First-principles data

## bare C54-TiSi2(001), F atom (bonded to C; one of 2 alike) of intact adsorbed CF3, coverage 0.64 per nm²
r2SCAN+rVV10 results
remark: the thin slab distorts; the surface is metastable, as it has a lower form
r(F-C): 1.33 angstrom
height z (z = 0 at the top heavy atom of the adsorbate-free surface): 2.9 angstrom

## clean α-Al₂O₃(0001), F atom (bonded to C; one of 2 alike) of intact adsorbed CF2, coverage 0.73 per nm²
r2SCAN+rVV10 results
remark: at best metastable, as a reacted form is lower
r(F-C): 1.30 angstrom
height z (z = 0 at the top heavy atom of the adsorbate-free surface): 2.3 angstrom